First-principles data

Q: What does r2SCAN meta-GGA give for Pd8Cu in I4/mmm?
A: The hyperbolic bandwidth is 0.00 eV and the mean imaginary dielectric constant ε₂ due to interband transitions at wavelengths of 800 to 2500 nm is 46.

Q: What does r2SCAN meta-GGA give for Hf$_2$ZrAl in P4/mmm?
A: The EFG tensor eigenvalue V$_{zz}$ for Hf is -5.42 ×10²¹ V/m², the hafnium electric field gradient (EFG) asymmetry parameter is 0.16, the abs(C$_Q$) for Hf is 441 MHz, the highest pure quadrupole resonance frequency of hafnium is 94.3 MHz, the EFG tensor eigenvalue V$_{zz}$ for Zr is -0.84 ×10²¹ V/m² and the zirconium electric field gradient (EFG) asymmetry parameter is 0.00.